Calculated properties

MgHf2Ti3N6 (#12)
functional: DFT (r2SCAN)
bulk modulus: 263 GPa

NaCa6GdF16 (#187)
functional: DFT (r2SCAN)
remark: the magnetic order is undecided
largest atomic moment: 6.75 μB

half-Heusler ZrRuTe
functional: DFT (r2SCAN)
net magnetic moment: 0.00 μB/atom

Y4HfN5 (10-17) surface (#166)
functional: DFT (r2SCAN)
surface energy: 1.50 J/m2

Pt8Al (301) surface (#139)
functional: RPBE
adsorption energy of O by RPBE: 0.82 eV

Li2Rh2ZnAl2Si (#115)
functional: DFT (r2SCAN)
shear modulus: 53 GPa
Young's modulus: 140 GPa

CaCuMg14O16 (010) surface (#47)
functional: r2SCAN+U+rVV10
surface energy: 1.13 J/m2

Ni (Pm-3n)
functional: DFT (r2SCAN)
density: 9.07 g/cm³
energy above competing phases: 173 meV/atom
cohesive energy: 4.48 eV/atom
states at Fermi level: 2.20 per eV per atom
measured: Ni (fcc, Fm-3m): cohesive energy = 102.8 kcal/mol (heat of sublimation); Ni (α): density = 8.9 g/cm³ (293 K)

CaAu2O2 (101) surface (#141)
functional: r2SCAN+rVV10
remark: perhaps lowered by a distortion
surface energy: 0.75 J/m2

GdHg8Zn7PSe8S7 (01-18) surface (#160)
functional: r2SCAN+rVV10
surface energy: 0.47 J/m2

Ba2NdSbO6 (#148)
functional: DFT (r2SCAN)
remark: 4f moments left out
net magnetic moment: 0.00 μB/atom

NaLi4CuSb2 (#160)
functional: DFT (r2SCAN)
volume: 17.6 Å³/atom

Co2Ni3P3 (#139)
functional: DFT (r2SCAN)
formation energy: -0.49 eV/atom

YCu3I6 (#163)
functional: hybrid DFT (HSE06)
theoretical least direct gap: 3.24 eV

potassium yttrium pentafluoride (K2YF5) (#63)
functional: DFT (r2SCAN)
net magnetic moment: 0.00 μB/atom

ReAlSi (#107)
functional: DFT (r2SCAN)
shear modulus: 183 GPa
Young's modulus: 432 GPa